Compound & Space group & Theory & Result \\
\hline
ZnWN$_{2}$ & P6$_{3}$/mmc & HSE06 & calculated lowest direct bandgap 2.39 eV \\
In$_{15}$SbTe$_{8}$Se$_{16}$ & Cm & HSEsol & calculated band-gap energy 1.8 eV \\